Simulation summary

Q: What does LDA give for anatase-type TiO2 ((112) film coherently strained by +0.5% in plane, C2/c, crystal frame of undistorted anatase with a ≤ b) (remark: the same calculation in PBEsol on the r2SCAN+rVV10 structure missed its lab check)?
A: The optical dielectric constant along the a axis is 6.90, the optical dielectric constant along the b axis is 6.90 and the electronic (ion-clamped) permittivity along c is 6.30.

Task: estimate the LDA result for oxygen-deficient Ga-doped rutile TiO2 (2 Ti-site Ga and 1 O vacancy in 8 f.u.) (most stable configuration found, (101)-oriented film pseudomorphic on SnO2, P1 symmetry, axes of the ideal rutile cell) (remark: the same calculation in PBEsol on the r2SCAN+rVV10 structure missed its lab check; for one orientation of the dopants).
Answer: optical dielectric constant along the a axis 5.63, optical dielectric constant along the b axis 5.80 and electronic (ion-clamped) permittivity along c 6.78